Cs₄CuF₈Mn in I4/mcm by PBE+U → largest spin moment on one atom 4.680 μB
MoS₅Zr in Pm, under 6 GPa pressure by r2SCAN meta-GGA (remark: doubtful) → density of states within about 0.2 eV of the Fermi level 0.105 states/eV per atom